DFT-r2SCAN run on TaN (P-6m2), Sn on N's site, rich limits set by the pure elements or spontaneous vacancies, ignoring other compounds (remark: not checked against measurements; may not be converged with the cell's size) finished: solution energy (Ta-rich, Sn from bulk Sn) = 9.86 eV, solution energy (N-rich, Sn from bulk Sn) = 12.51 eV